DFT-PBE predicts that CoMo [Pm-3m] (remark: doubtful) has an average Fermi velocity of 3.404 10⁵ m/s.

DFT-PBEsol predicts that Co₃Ir [#25] has an average Fermi velocity of 2.685 10⁵ m/s and a largest local spin magnetic moment μ_spin of 1.750 μ_B.